First-principles data

We ran transition-state theory on r2SCAN+rVV10 on a single Ga adatom on monolayer MoSe<sub>2</sub> (remark: this method missed its lab check on barriers; the program warned about an electronic state; may depend on the cell and k-mesh; only a scale, as the barrier is under 3 kT) and found that its rate constant k<sub>hop</sub>(400 °C) per path, easiest direction is 3.1e+11 s⁻¹.
When an O atom (bonded to 2 Ga and 2 Zn; 3.53 Å from the defect) at interstitial H (charge -1; as a hydroxyl; nearest metals Ga at 2.4 Å, Ga at 2.4 Å, Ga at 2.5 Å, In at 2.6 Å and Ga at 2.8 Å) in amorphous In-Ga-Zn-O (In:Ga:Zn = 1:4:1) is calculated with HSE06 on r2SCAN geometries (remark: such values missed their lab check; a learned potential made the glass; metals trap two of the electrons, and in HSE06 such forms are almost never as stable as charge +1; includes a lasting rearrangement of the glass), the electric quadrupole coupling constant C_Q of the O-17 nucleus is 3.89 MHz.
We ran HSE06-D3(BJ)//r2SCAN+rVV10 on the etch step (*Si)2(*SiI)SiI + HCl(g) → (*Si)2SiICl + *SiHI (HCl breaking the Si-Si dimer bond) on Si(100)-(2×1), with one I on each dimer atom (1.18 nm² cell) (remark: not checked against measurements; includes the strain of a crowded layer) and found that its adsorption energy of the pre-reaction complex (negative if exothermic) is -0.24 eV and its energy of the product state with respect to the non-interacting reactants is 1.01 eV.
When monolayer 1T-SnSe<sub>2</sub> (free-standing) containing CH_Se is calculated with r2SCAN+rVV10 (remark: such values missed their lab check), the (1+/2+) defect level above the top of the valence band is -0.48 eV, the (1+/2+) defect level below the bottom of the conduction band is 1.58 eV, the Fermi-level position of the +2/+1 charge-state transition, with the vacuum level as zero is -6.82 eV, the (1−/1+) defect level above the top of the valence band is 0.46 eV, the (1−/1+) defect level below the bottom of the conduction band is 0.65 eV and the Fermi-level position of the +1/-1 charge-state transition, with the vacuum level as zero is -5.88 eV.
We ran PBEsol on r2SCAN geometries on Cr on Ti's site in TiB2 (P6/mmm) (rich limits set by the pure elements or spontaneous vacancies, ignoring other compounds) (remark: not checked against measurements; may not be converged with the cell's size) and found that its solution energy of Cr under Ti-rich conditions, relative to bulk Cr is 2.58 eV and its solution energy of Cr under B-rich conditions, relative to bulk Cr is -0.81 eV.
We ran hybrid DFT (HSE06) on a V_O–NH complex near the o-HfO<sub>2</sub>(100)/a-SiO<sub>2</sub> interface (orthorhombic HfO<sub>2</sub> side, distance to interface 1 = 0.3 Å) (remark: one site in one model; this method missed its lab check) and found that its Fermi contact coupling of 17O at the atom carrying the most spin, charge state +1 is -66.9 MHz.
When the reaction N-H* + N-B(NH2)2* → (N)2B(NH2)* + NH3 (condensation; following N-H* + BCl3 → N-BCl2* + HCl and then N-BCl2* + NH3 → N-BCl(NH2)* + HCl and then N-BCl(NH2)* + NH3 → N-B(NH2)2* + HCl; the grafted B is bonded to one NH of the surface) on β-Si3N4(0001) with 6.0 NH2 and 6.0 NH per nm² (1.50 nm² cell) is calculated with r2SCAN+rVV10, the ΔZPE of the reaction to the separated products is -0.08 eV.
We ran DFT (r2SCAN) on a Zn atom (bonded to 4 O; 1.92 Å from the defect) at an O vacancy (charge +2; the missing O was bonded to 4 Zn; nearest metals Zn at 1.9 Å, Zn at 2.1 Å, Zn at 2.4 Å, Zn at 3.0 Å and Zn at 3.3 Å) in amorphous Ga-Zn-O with Ga:Zn = 1:2 (remark: not checked against measurements; a learned potential made the glass; without the cell's charged background, about 0.2 eV higher per unit of positive charge; with the core hole its sign may differ) and found that its Zn 1s XPS binding energy shift (initial-state approximation) referenced to the mean of all Zn sites in the defect-free film is 0.02 eV and its defect-induced initial-state shift in the Zn 1s binding energy of the same atom is 0.12 eV.
When a Ga atom (with a share of the trapped electrons; neighbours O at 1.90, 1.90 and 1.95 Å; nearest metal Ga at 2.56 Å; 1.46 Å from the defect) at an O vacancy with one H 2.9 Å away (charge -1; as H on metal; the missing O was bonded to 3 Ga; the metals nearest to the vacant site are Ga at 1.5 Å, Ga at 1.6 Å, Ga at 2.1 Å, Ga at 3.1 Å and Ga at 3.5 Å) in amorphous Ga-Zn-O with Ga:Zn = 5:1 is calculated with LAK ΔSCF on r2SCAN geometries (remark: not checked against measurements; a learned potential made the glass; metals trap two of the electrons; without the cell's charged background, about 0.2 eV higher per unit of positive charge), the Ga 2p core-level binding energy shift relative to the Ga average in the defect-free film is -0.37 eV.
When the acid dissociation [As(C<sub>4</sub>H<sub>4</sub>O<sub>6</sub>)(OH)] ⇌ [As(C<sub>4</sub>H<sub>3</sub>O<sub>6</sub>)(OH)]⁻ + H⁺ in water (ligand, in any protonation state: L-tartrate) is calculated with ωB97M-V/C-PCM//B3LYP-D4 with no outer waters and a literature proton hydration energy (remark: the same calculation in ωB97M-V/SMD missed its lab check), the −log K<sub>a</sub> at 25 °C is 1.9.
We ran DFT (PBEsol) on the step edge parallel to [010] between (100) terraces of W (Im-3m) (vicinal model: unreconstructed (301), single-height steps, terrace width = 4.7 Å) and found that its drop in ledge energy per repeat length on geometry optimization is 40 meV, its number of extra broken bonds per step period relative to the terraces (3.28 Å cutoff) is 1, its step-edge repeat length is 3.16 Å and its h<sub>step</sub> is 1.58 Å.
We ran r2SCAN+rVV10 on a lone Pd ad-atom on Al(100) and found that its d<sub>TS</sub>(ad–Al), shortest, lowest-barrier hop is 2.32 Å, its height above the topmost atom of the clean surface at the saddle point of the lowest-barrier hop is 1.63 Å and its abs(m<sub>s</sub>) of the adatom from Hirshfeld partitioning, saddle point of the lowest-barrier hop is 0.00 μB.